First-principles data

transition state for the gas-phase protolysis reaction WO2Cl2 + CH3CH2OH → WO2(CH3CH2O)Cl + HCl, singlet pathway by ωB97X-D3(BJ) → forming H–Cl bond length 1.45 Å, H–Cl Mayer bond order (forming bond) 0.65
initial complex formed between TaCl5 and CH3SH in the gas phase before protolytic cleavage to Ta(CH3S)Cl4 and HCl, singlet state by ωB97X-D3(BJ) → r(H–Cl) for the bond made in the reaction 2.90 Å, Mayer bond order of the H–Cl bond formed in the reaction 0.00
initial complex formed between MoCl3F2 and HF in the gas phase before protolytic cleavage to MoCl2F3 and HCl, spin doublet by ωB97X-D3(BJ) → r(H–Cl) for the bond made in the reaction 2.42 Å, Mayer bond order of the H–Cl bond formed in the reaction 0.06
reactant complex of the gas-phase protolysis VOCl3 + (CH3)2NNH2 → VO(CH3N(CH3)NH)Cl2 + HCl, singlet state by ωB97X-D3(BJ) → r(H–Cl) for the bond made in the reaction 2.39 Å, Mayer bond order of the H–Cl bond formed in the reaction 0.05
the reactant complex of the gas-phase protolysis Al(NH2)Cl2 + NH3 → Al(NH2)2Cl + HCl, singlet by ωB97X-D3(BJ) → r(H–Cl) for the bond made in the reaction 3.22 Å, Mayer bond order of the H–Cl bond formed in the reaction 0.00